First-principles data

## Si(110):H, reaction GeH3SiH3(g) + H* → SiH3* + GeH4(g) (exchange with a surface group; the molecule's Si atom gives one of its own H atoms to the leaving group, and takes the surface's) at a surface Si atom, simulation cell of area 1.25 nm²
transition-state theory on HSE06-D3(BJ)//r2SCAN+rVV10 results
remark: not checked against measurements
log10 of the barrier-crossing rate in s⁻¹ per vacant site from the gas phase at 400 °C and 1 Torr: -9.8
log10 of the barrier-crossing rate in s⁻¹ per vacant site from the gas phase at 600 °C and 1 Torr: -6.8
log10 of the barrier-crossing rate in s⁻¹ per vacant site from the gas phase at 800 °C and 1 Torr: -5.0
log10 of the barrier-crossing rate in s⁻¹ per vacant site from the gas phase at 1000 °C and 1 Torr: -3.6
common logarithm of the rate coefficient in s⁻¹ for reaction from the adsorbed state at T = 400 °C: -1.9
common logarithm of the rate coefficient in s⁻¹ for reaction from the adsorbed state at T = 600 °C: 1.4

## hydroxylated (101) face of α-cristobalite (SiO2) bearing 4.9 Q³ silanols per nm², etch step (*O)3Si(NH2) + H2O(g) → (*O)2Si(NH2)(OH) + *OH (H2O breaking the Si-O back bond), in-plane cell area of 1.63 nm²
transition-state theory on HSE06-D3(BJ)//r2SCAN+rVV10 with a CCSD(T) cluster correction results
remark: r2SCAN+rVV10 missed its lab check on barriers
log₁₀ of the barrier-crossing rate (s⁻¹ per free site) from the gas phase at 25 °C and 1 Torr: -19.6
log₁₀ of the barrier-crossing rate (s⁻¹ per free site) from the gas phase at 250 °C and 1 Torr: -10.5
log₁₀ of the barrier-crossing rate (s⁻¹ per free site) from the gas phase at 600 °C and 1 Torr: -5.6
common logarithm of the rate coefficient in s⁻¹ for crossing the barrier from the adsorbed state at 25 °C: -16.7
common logarithm of the rate coefficient in s⁻¹ for crossing the barrier from the adsorbed state at 250 °C: -4.5
common logarithm of the rate coefficient in s⁻¹ for crossing the barrier from the adsorbed state at 600 °C: 2.0